Q: What does r²SCAN give for an AlZnNi₂(210) slab (Fm3̄m) (spin polarization neglected)?
A: The work function Φ is 4.42 eV.

Q: What does GGA-PBEsol give for Sn₂Ti₃N₂ (R3̄m)?
A: The magnetic moment per atom is 0.00 μB/atom.